Compound	Symmetry	Case	Functional	Result
orthorhombic Ni5Ag3	No. 69	ε_[100] = -2.4%, uniaxial	r²SCAN	density of states within about 0.2 eV of the Fermi level 0.858 states/eV per atom; spin polarisation near the Fermi level -67.26 %; largest spin moment on one atom 0.645 μB; energy relative to the unstrained cell 4.104 meV/atom; uniaxial stress, positive in tension -4.119 GPa
Zr2IrCo	P4/mmm	-	WC	density of states within about 0.2 eV of the Fermi level 0.879 states/eV per atom; mean Fermi velocity 4.220 10⁵ m/s; spin polarisation near the Fermi level 4.68 %; largest spin moment on one atom 1.172 μB
cubic CaInBr6	No. 225	-	SCAN+rVV10	density of states within about 0.2 eV of the Fermi level 1.027 states/eV per atom
rhombohedral Sc5P4Sb	No. 166	-	r²SCAN	density of states within about 0.2 eV of the Fermi level 0.168 states/eV per atom
orthorhombic MgZn2SeTe2	No. 71	-	MVS	density of states within about 0.2 eV of the Fermi level 0.092 states/eV per atom
trigonal V2Cu	No. 164	-	DFT-LDA	density of states within about 0.2 eV of the Fermi level 1.241 states/eV per atom
rock-salt zinc sulfide	-	(001)-plane biaxial strain: -2.4%, cell clamped out of plane	GGA-PBEsol	density of states within about 0.2 eV of the Fermi level 0.212 states/eV per atom; mean Fermi velocity 3.843 10⁵ m/s; energy relative to the unstrained cell 14.97 meV/atom; mean in-plane stress, positive in tension -6.404 GPa
tetragonal Ag3In	No. 139	uniaxial [001] strain of +1.6%, laterally clamped	mBEEF	density of states within about 0.2 eV of the Fermi level 0.290 states/eV per atom; mean Fermi velocity 12.86 10⁵ m/s; energy relative to the unstrained cell 1.404 meV/atom; uniaxial stress, positive in tension 1.536 GPa